Simulation summary

At the GLLB-SC level, a 2D sheet of BiSbSeTe₂ (2L, θ = 180°, Te atop Se) shows a computed smallest direct gap of 0.836 eV.
At the DFT (PBEsol) level, a 2D sheet of tin dioxide (untwisted bilayer, O over a subsurface O site of the other layer) shows a computed smallest direct gap of 2.595 eV.
According to PBE+D3(BJ), a sheet of HfSTe (two layers, parallel, S over Hf) (remark: doubtful: the gap is so narrow that the bands may be crossed or inverted) has a computed smallest direct gap of 0.554 eV.
At the HSE06 hybrid DFT level, a 2D sheet of molybdenum disulfide (two monolayers stacked with a 180° twist, sulfur above sulfur) shows a computed smallest direct gap of 2.412 eV.